Relaxed structures from a DFT study of the aqueous equilibrium [Te(C6H5O7)(OH)4]⁻ ⇌ [TeO(C6H5O7)(OH)3]²⁻ + H⁺; ligand, in any protonation state: citrate

They can include metastable forms and fragments. Learned potentials proposed many of the starting structures.

A dissolved species (6 C, 8 H, 11 O and 1 Te atoms, charge -2, singlet), relaxed in B3LYP-D4 in a continuum of water:
26
pbc="F F F"
Te -1.816 0.562 -0.596
O -0.337 0.052 0.646
C 0.909 -0.231 0.029
C 1.995 0.326 0.944
C 1.896 1.837 1.2
O 1.172 2.54 0.431
O 2.58 2.295 2.15
C 1.054 -1.771 -0.217
C 0.302 -2.597 0.809
O -0.995 -2.761 0.627
O 0.861 -3.124 1.764
C 0.984 0.403 -1.379
O -0.167 0.738 -1.906
O 2.04 0.491 -1.991
H 2.986 0.123 0.508
H 1.959 -0.207 1.906
H 2.114 -2.047 -0.189
H 0.653 -2.025 -1.208
O -2.144 -1.214 -1.09
O -3.128 0.622 0.87
O -1.465 2.448 -0.137
O -2.988 1.224 -2.032
H -1.409 -2.169 -0.108
H -3.596 -0.233 0.901
H -0.5 2.52 0.118
H -2.959 2.198 -2.05

A dissolved species (6 C, 6 H, 10 O and 1 Te atoms, charge -2, singlet), relaxed in B3LYP-D4 in a continuum of water:
23
pbc="F F F"
Te 0.846 -1.237 -1.415
O -0.06 0.403 -0.796
C -0.215 0.44 0.616
C 1.056 1.083 1.193
C 2.38 0.485 0.72
O 3.428 0.874 1.227
O 2.426 -0.435 -0.227
C -1.499 1.216 0.883
C -2.743 0.573 0.238
O -2.643 -0.589 -0.256
O -3.798 1.258 0.261
C -0.337 -0.989 1.201
O 0.146 -1.939 0.44
O -0.763 -1.195 2.326
H 1.073 2.143 0.891
H 1.057 1.062 2.292
H -1.385 2.239 0.496
H -1.67 1.3 1.967
O -0.875 -1.787 -2.192
O 1.399 -0.122 -2.933
O 1.824 -2.752 -1.752
H -1.576 -1.367 -1.63
H 1.927 -0.664 -3.548

A dissolved species (6 C, 6 H, 10 O and 1 Te atoms, charge -2, singlet), relaxed in B3LYP-D4 in a continuum of water:
23
pbc="F F F"
Te -1.723 -1.061 0.124
O 0.192 -0.878 0.566
C 0.725 0.377 0.155
C 0.477 1.372 1.299
C -0.966 1.482 1.789
O -1.258 2.345 2.61
O -1.911 0.666 1.353
C 2.19 0.134 -0.18
C 2.381 -0.898 -1.31
O 3.553 -1.319 -1.49
O 1.372 -1.243 -1.993
C -0.013 0.909 -1.097
O -1.207 0.411 -1.287
O 0.446 1.804 -1.791
H 0.81 2.385 1.029
H 1.076 1.056 2.169
H 2.669 1.078 -0.483
H 2.712 -0.217 0.722
O -1.273 -2.346 -1.296
O -3.488 -0.631 -0.624
O -2.233 -2.218 1.455
H -0.371 -2.1 -1.619
H -4.159 -1.109 -0.101

A dissolved species with 12 outer waters (6 C, 32 H, 23 O and 1 Te atoms, charge -2, singlet), relaxed in B3LYP-D4 in a continuum of water:
62
pbc="F F F"
Te -1.312 0.043 -0.399
O 0.043 -0.262 1.04
C 1.382 -0.406 0.595
C 2.272 0.295 1.617
C 1.963 1.781 1.804
O 1.269 2.389 0.947
O 2.469 2.335 2.825
C 1.747 -1.921 0.427
C 0.96 -2.806 1.369
O -0.255 -3.145 1.022
O 1.436 -3.223 2.428
C 1.553 0.192 -0.818
O 0.451 0.394 -1.485
O 2.661 0.365 -1.314
H 3.327 0.206 1.315
H 2.176 -0.219 2.584
H 2.817 -2.061 0.612
H 1.522 -2.246 -0.598
O -1.288 -1.785 -0.884
O -2.774 -0.057 0.905
O -1.218 1.973 0.006
O -2.401 0.446 -1.961
H -0.624 -2.626 0.205
H -3.245 -0.926 0.785
H -0.33 2.148 0.429
H -2.82 1.358 -1.951
O 0.134 -2.269 -3.254
H -0.269 -2.057 -2.38
H 0.823 -1.587 -3.411
O -4.468 2.16 0.602
H -5.383 1.851 0.683
H -3.915 1.357 0.742
O -3.683 -2.566 0.239
H -2.875 -2.502 -0.325
H -4.427 -2.545 -0.383
O -1.825 -0.631 -4.443
H -2.138 -0.28 -3.58
H -1.162 -1.305 -4.17
O -0.056 1.548 -4.637
H -0.319 2.13 -3.888
H -0.722 0.822 -4.637
O 3.942 0.974 4.665
H 3.407 1.459 3.986
H 4.251 1.663 5.271
O -3.703 2.777 -1.943
H -4.464 2.714 -2.54
H -4.071 2.647 -1.03
O 1.867 4.958 3.236
H 2.089 4.004 3.079
H 2.306 5.178 4.071
O 2.011 -0.245 -4.047
H 1.335 0.444 -4.252
H 2.379 0.036 -3.186
O -0.869 3.289 -2.543
H -0.797 2.845 -1.674
H -1.835 3.367 -2.642
O -0.2 -4.77 4.086
H 0.347 -4.227 3.475
H -1.056 -4.846 3.637
O 4.008 -2.513 3.272
H 4.446 -3.356 3.461
H 3.113 -2.766 2.956
